First-principles data

formula, system, functional, remark, result
HfO2 on Ge(001), "Ge dangling bond (backed by three Ge) (charge -1; 0.2 Å into the Ge from the interface; nearest its centre are Ge at 0.0 Å, Ge at 2.5 Å and Ge at 2.5 Å) in a stack", PBEsol on HSE06 geometries, atoms' shifts narrowly missed their lab check; one small model of the interface, "initial-state O 1s core-electron binding energy shift (ΔCEBE) induced by the defect on one atom lying 3.8 Å from its centre, the lower in value of 2 classes at that radius -0.17 eV; initial-state ΔBE(O 1s) due to the defect (single atom, higher ΔBE of 2 site types 3.8 Å from defect center) -0.08 eV; defect-induced initial-state Hf 4f CLS of a single atom at 3.8 Å from the centre of the defect -0.02 eV; defect-induced initial-state O 1s CLS of a single atom at 3.9 Å from the centre of the defect -0.07 eV; defect-induced ΔEB(O 1s) (initial state, averaged over 2 atoms 4.0 Å from the defect center) -0.09 eV; defect-induced initial-state Ge 2p CLS of a single atom at 4.0 Å from the centre of the defect -0.23 eV"
Hf0.5Zr0.5O2/SiO2/Si(001), "Si dangling bond (backed by two Si and one O) (charge -1; 0.1 Å into the Si from the Si/SiO2 interface at the channel's lower face; nearest its centre are Si at 0.0 Å, O at 1.7 Å and Si at 2.4 Å) in a stack", PBEsol on HSE06 geometries, atoms' shifts narrowly missed their lab check; one small model of the interface, defect-induced initial-state O 1s CLS of a single atom at 4.4 Å from the centre of the defect -0.24 eV
HfO2/SiO2 on Si0.75Ge0.25(001) strained to Si, "interstitial H (charge +1; 2.8 Å into the amorphous SiO2 from the SiO2/HfO2 interface nearest the channel's lower face; nearest its centre are H at 0.0 Å, O at 1.0 Å and O at 1.8 Å) in a stack", PBEsol on HSE06 geometries, atoms' shifts narrowly missed their lab check; one small model of the interface; the alloy is an ordered stand-in, "initial-state ΔBE(O 1s) due to the defect (single atom, higher ΔBE of 2 site types 3.3 Å from defect center) 0.55 eV; defect-induced initial-state Si 2p CLS of a single atom at 3.6 Å from the centre of the defect 0.23 eV; defect-induced initial-state O 1s CLS of a single atom at 3.7 Å from the centre of the defect 0.35 eV"
monoclinic HfO2(010) between TiN(001) electrodes, "Al on Hf's site (3.3 Å into the monoclinic HfO2(010) from the electrode's outer plane; nearest its centre are Al at 0.0 Å, O at 1.8 Å and O at 1.8 Å) in a stack", PBEsol on r²SCAN geometries, "atoms' shifts narrowly missed their lab check; one small model of the interface; the stack has a lower, rebuilt form", "initial-state O 1s core-electron binding energy shift (ΔCEBE) induced by the defect on one atom lying 1.8 Å from its centre, the lower in value of 2 classes at that radius -0.41 eV; initial-state ΔBE(O 1s) due to the defect (single atom, higher ΔBE of 2 site types 1.8 Å from defect center) 0.06 eV; initial-state O 1s core-electron binding energy shift (ΔCEBE) induced by the defect on one atom lying 1.9 Å from its centre, the lower in value of 2 classes at that radius -0.19 eV; initial-state ΔBE(O 1s) due to the defect (single atom, higher ΔBE of 2 site types 1.9 Å from defect center) -0.06 eV; defect-induced initial-state O 1s CLS of a single atom at 2.0 Å from the centre of the defect -0.07 eV; defect-induced initial-state O 1s CLS of a single atom at 3.0 Å from the centre of the defect -0.62 eV"